Simulation summary

Task: estimate the r²SCAN result for AgC2N3 (Pnma) (+1% biaxial strain in the (001) plane).
Answer: maximum first-shell bond length around carbon 1.288 Å

Q: What does HSE06 give for HfSiC2 (Pmc2_1) (-1.2% biaxial strain in the (001) plane)?
A: The maximum first-shell bond length around carbon is 2.097 Å and the out-of-plane strain normal to (001) is 1.459 %.

Q: What does r²SCAN give for Co2C (Pnnm) (-2.4% uniaxial strain along [100])?
A: The maximum first-shell bond length around carbon is 1.887 Å and the mean transverse normal strain is 0.868 %.

Q: What does r²SCAN give for GeSi9C2 (Pmm2)?
A: The maximum first-shell bond length around carbon is 2.060 Å.

Task: estimate the r²SCAN result for W3VCN (Imm2) (-1.5% biaxial strain in the (010) plane).
Answer: maximum first-shell bond length around carbon 2.143 Å and out-of-plane strain normal to (010) 0.639 %

Task: estimate the r²SCAN result for Nb6C2ON3 (Cm) (+1.2% biaxial strain in the (001) plane).
Answer: maximum first-shell bond length around carbon 2.217 Å and out-of-plane strain normal to (001) -0.836 %

Task: estimate the r²SCAN result for Sn2Ge4SiC (Fmm2) (+1.6% uniaxial strain along [001]).
Answer: maximum first-shell bond length around carbon 2.238 Å and mean transverse normal strain -0.436 %

Task: estimate the r²SCAN result for Sn5GeSi3C (Cm) (at 1.5 GPa).
Answer: maximum first-shell bond length around carbon 2.349 Å and volume change -2.105 %

Q: What does r²SCAN give for Si2Ge3C (Imm2) (at 20 GPa)?
A: The maximum first-shell bond length around carbon is 2.009 Å and the volume change is -13.31 %.

Q: What does HSE06+D3 give for CS2 (Cmce) (at 1.5 GPa)?
A: The maximum first-shell bond length around carbon is 1.541 Å and the volume change is -19.31 %.

Q: What does r²SCAN give for Al4CO4 (Cmc2_1)?
A: The maximum first-shell bond length around carbon is 1.955 Å.

Task: estimate the r²SCAN result for Si3CSn2 (Imm2) (+1.5% biaxial strain in the (100) plane).
Answer: maximum first-shell bond length around carbon 2.327 Å and out-of-plane strain normal to (100) -1.234 %